Simulation summary

Compound	System	Theory	Remark	(+1/0) charge transition level above the VBM of β-Ga₂O₃ [eV]
interstitial H near the interface of amorphous SiO2 on β-Ga2O3(-201)	5.2 Å into the β-Ga2O3 from interface 1, bonded to 1 O at charge +1, bonded to 1 Ga at charge -1	r2SCAN	one site in one model; one charge is only metastable; the H stays a proton, with its electrons on the stack's own atoms; its depth differs with its charge; the same calculation in HSE06 missed its lab check	3.95